Calculated properties

Compound	Case	Functional	Remark	Result
oxygen vacancy (V_O) close to the interface between amorphous Y₂O₃ and amorphous SiO₂	2.7 Å from interface 1 in a-Y₂O₃, coordinated by 4 Y	HSE	one site in one model; the glass itself may hold the carrier; this method missed its lab check	vertical level above valence band of amorphous Y2O3 (charge 0 to -1) 5.24 eV; relaxation energy after the vertical transition (charge 0 to -1) 0.84 eV; vertical level above valence band of amorphous Y2O3 (charge -1 to 0) 3.62 eV; relaxation energy after the vertical transition (charge -1 to 0) 0.78 eV; mass-weighted displacement ΔQ between the charge states (0/-1) 4.4 amu^½ Å
a-InGaZnO (In:Ga:Zn = 2:1:1)	O atom (of a hydroxyl; neighbours Ga at 1.98 Å (which has 4 O), Zn at 2.26 Å (5 O), In at 2.28 Å (6 O); H at 1.016 Å; 1.02 Å from the defect) at interstitial H (charge +1; as a hydroxyl; nearest metals Ga at 2.3 Å, Zn at 2.5 Å, In at 2.7 Å, Ga at 2.7 Å and Zn at 2.8 Å), spectral broadening 1 eV, measured ZnO peak used as the energy calibration standard	LAK with a full core hole on r2SCAN geometries	not checked against measurements; a learned potential made the glass	peak cross-section of the O K-edge absorption (1st of 3 peaks) 1.08 Mb; peak cross-section of the O K-edge absorption (2nd of 3 peaks) 1.53 Mb; peak cross-section of the O K-edge absorption (3rd of 3 peaks) 0.39 Mb